DFT results

r2SCAN+U gives SrMgVF6 in P-31c, trigonal a highest phonon frequency ω_max of 534 cm⁻¹, a frequency of the uppermost LO branch as q → 0 of 534 cm⁻¹, a mean phonon frequency of 272 cm⁻¹, a θ_D (from mean phonon frequency) of 522 K, a largest gap in the phonon spectrum of 28 cm⁻¹ and a ZPE of 50.6 meV atom⁻¹.
DFT-r2SCAN predicts that SnNb3(PO4)6 in R3 (remark: has imaginary modes; may be too low, without LO-TO splitting) has a highest phonon frequency ω_max of 1244 cm⁻¹.
r2SCAN+rVV10 gives BaAg2GeSeS3 in P1, triclinic a highest phonon frequency ω_max of 407 cm⁻¹, a frequency of the uppermost LO branch as q → 0 of 407 cm⁻¹, a mean phonon frequency of 159 cm⁻¹, a θ_D (from mean phonon frequency) of 305 K, a largest gap in the phonon spectrum of 83 cm⁻¹ and a ZPE of 29.6 meV atom⁻¹.
r2SCAN+U gives Ca3Cr2Ti3O12 in Ia-3d, cubic a highest phonon frequency ω_max of 858 cm⁻¹, a mean phonon frequency of 380 cm⁻¹, a θ_D (from mean phonon frequency) of 730 K, a largest gap in the phonon spectrum of 150 cm⁻¹, a ZPE of 70.8 meV atom⁻¹ and a mass-specific isochoric heat capacity at 298 K of 0.666 J g⁻¹ K⁻¹.
DFT-r2SCAN predicts that SrPtIrO6 in P312, trigonal has a highest phonon frequency ω_max of 687 cm⁻¹, a mean phonon frequency of 365 cm⁻¹, a θ_D (from mean phonon frequency) of 699 K, a largest gap in the phonon spectrum of 151 cm⁻¹, a ZPE of 67.8 meV atom⁻¹ and a mass-specific isochoric heat capacity at 298 K of 0.295 J g⁻¹ K⁻¹.
DFT-r2SCAN gives LaCu3S3 in R-3, rhombohedral a highest phonon frequency ω_max of 328 cm⁻¹, a mean phonon frequency of 167 cm⁻¹, a θ_D (from mean phonon frequency) of 320 K, a largest gap in the phonon spectrum of 48 cm⁻¹, a ZPE of 31.1 meV atom⁻¹ and a mass-specific isochoric heat capacity at 298 K of 0.384 J g⁻¹ K⁻¹.
DFT-r2SCAN gives NaPr(SeO4)2 in P-1, triclinic a highest phonon frequency ω_max of 955 cm⁻¹, a frequency of the uppermost LO branch as q → 0 of 955 cm⁻¹, a mean phonon frequency of 375 cm⁻¹, a θ_D (from mean phonon frequency) of 718 K, a largest gap in the phonon spectrum of 313 cm⁻¹ and a ZPE of 69.7 meV atom⁻¹.
DFT-r2SCAN gives MgS2 in Pa-3 a highest phonon frequency ω_max of 499 cm⁻¹, a mean phonon frequency of 251 cm⁻¹, a θ_D (from mean phonon frequency) of 481 K, a largest gap in the phonon spectrum of 135 cm⁻¹, a ZPE of 46.6 meV atom⁻¹ and a mass-specific isochoric heat capacity at 298 K of 0.740 J g⁻¹ K⁻¹.
DFT-r2SCAN predicts that SrBe3O4 in P-62c, hexagonal has a highest phonon frequency ω_max of 1109 cm⁻¹, a frequency of the uppermost LO branch as q → 0 of 1109 cm⁻¹, a mean phonon frequency of 526 cm⁻¹, a θ_D (from mean phonon frequency) of 1010 K, a largest gap in the phonon spectrum of 10 cm⁻¹ and a ZPE of 97.9 meV atom⁻¹.
DFT-r2SCAN gives Zn2SnO4 in P4122 a highest phonon frequency ω_max of 658 cm⁻¹, a mean phonon frequency of 337 cm⁻¹, a θ_D (from mean phonon frequency) of 647 K, a largest gap in the phonon spectrum of 0 cm⁻¹, a ZPE of 62.7 meV atom⁻¹ and a mass-specific isochoric heat capacity at 298 K of 0.437 J g⁻¹ K⁻¹.
DFT-r2SCAN predicts that C49 hafnium digermanide has a highest phonon frequency ω_max of 246 cm⁻¹, a mean phonon frequency of 154 cm⁻¹, a θ_D (from mean phonon frequency) of 296 K, a largest gap in the phonon spectrum of 0 cm⁻¹, a ZPE of 28.7 meV atom⁻¹ and a mass-specific isochoric heat capacity at 298 K of 0.220 J g⁻¹ K⁻¹.
DFT-r2SCAN predicts that BaPdMoO6 in P312, trigonal has a highest phonon frequency ω_max of 738 cm⁻¹, a mean phonon frequency of 350 cm⁻¹, a θ_D (from mean phonon frequency) of 671 K, a largest gap in the phonon spectrum of 131 cm⁻¹, a ZPE of 65.1 meV atom⁻¹ and a mass-specific isochoric heat capacity at 298 K of 0.394 J g⁻¹ K⁻¹.